DFT results

chlorinated monoclinic HfO2(-111) (2.3 terminal Cl nm⁻², 6.9 bridging Cl nm⁻²), recoil ejection of O from the surface, kick 50° from the outward normal at a random open azimuth to the O atom, which has 3 O-Hf bonds to the surface and lies 2.20 Å below the highest atom, 1.31 nm² cell at 0 K, one trajectory after a recoil of 14.02 eV; r2SCAN molecular dynamics (remark: may be off, as the trajectory didn't conserve energy well); net upward shift of the oxygen atom 6.41 fs into the trajectory: 0.53 Å; net upward shift of the oxygen atom 12.99 fs into the trajectory: 1.03 Å; net upward shift of the oxygen atom 22.59 fs into the trajectory: 1.54 Å; net upward shift of the oxygen atom 36 fs into the trajectory: 2.03 Å; net upward shift of the oxygen atom 49.25 fs into the trajectory: 2.50 Å; net upward shift of the oxygen atom 69.83 fs into the trajectory: 3.03 Å